Meep, on r2SCAN gives Ti3SnO in Cmcm a dense-line contrast of the mask of 94.1 % and a mask-induced best-focus difference between two pitches of 8.8 nm.
Meep, on r2SCAN predicts that Ba2NiO4 in I4/mmm has a dense-line contrast of the mask of 100 % and a mask-induced best-focus difference between two pitches of 14.9 nm.
Meep, on r2SCAN gives intermetallic WCo3 in P-6m2, hexagonal a dense-line contrast of the mask of 92.8 % and a mask-induced best-focus difference between two pitches of 11.0 nm.
Meep, on r2SCAN gives lutetium hafnium nitride (LuHfN2) in R-3m, rhombohedral a dense-line contrast of the mask of 99.9 % and a mask-induced best-focus difference between two pitches of 12.5 nm.